Computed values

formula & space group & method & remark & result \\
\hline
K3 O6 Se2 Tl1 & P$\bar{3}$, no. 147 & HSE06 & - & enthalpy of formation -1.30 eV atom⁻¹ \\
Cu2 Ge3 Hf3(130) & Cmcm, no. 63 & RPBE & on (130), C next to Hf, O to Cu and Hf & RPBE energy of CO$_2$ fragments coadsorbed on neighboring sites -1.31 eV \\